BBrO3Pb2 in P321 by LDA => hole effective mass (harmonic mean over directions) 1.054 m_0, G_VRH 16.85 GPa, aggregate Young's modulus Y (VRH) 43.99 GPa, elastic constant C11 78.88 GPa, elastic constant C12 48.48 GPa, elastic constant C13 18.79 GPa
Au3Cr in Pm-3m by PBEsol (remark: not the ground state) => near-Fermi-level density of states (DOS, window half-width ≈ 0.4 eV) 0.474 states/eV per atom, G_VRH 32.11 GPa, aggregate Young's modulus Y (VRH) 90.19 GPa, largest normal-mode wavenumber at the simulation cell's Brillouin-zone center 180.8 cm^-1, largest on-site spin moment 3.801 Bohr magnetons, Poisson's ratio νH in the Hill approximation 0.404
CuRhTa2 in P4/mmm by HSE06 => near-Fermi-level density of states (DOS, window half-width ≈ 0.2 eV) 0.804 states/eV per atom, mean Fermi velocity ⟨vF⟩ 4.841 10⁵ m/s
CdIn2O6Si in R3 by r²SCAN (remark: without LO-TO splitting) => top zone-centre optical mode 703 cm^-1
C2LuTa in R-3m by PET-OMat-S (machine-learned potential) => ΔEf -0.66 eV per atom
HgAsOSe in C2 by r²SCAN (remark: doubtful: it relaxed to a cell whose proportions differ from the given one's by over 8%) => CBM effective mass 1.08 m_0
NbRu7 in Cmm2 by r²SCAN => calculated band gap 0.00 eV
La6As2SbBi3 in C2/m, at 3 GPa by HSE06 => calculated band gap 0.00 eV
Hg4SSe3 in P3m1 by Stillinger-Weber (force field) => K0 55 GPa
LaSi2 in P6/mmm by HSE06 => near-Fermi-level density of states (DOS, window half-width ≈ 0.4 eV) 0.531 states/eV per atom
AuNCO in P21/m, on the lattice of AgNCO by HSE06+D3 => calculated band gap 4.01 eV
B2 RuAl in Pm-3m by revTPSS => near-Fermi-level density of states (DOS, window half-width ≈ 0.4 eV) 0.774 states/eV per atom
C2PSiV4 in P-6m2 by HSE06 => calculated band gap 0.00 eV
AuNi2 in I4/mmm by PBEsol => K0 200 GPa
Ba2O9SrW2 in R-3m by SOGGA11 => CBM effective mass 1.00 m_0
AgK4RbSb2 in R-3m by PBEsol (remark: doubtful) => ε(0) 14.4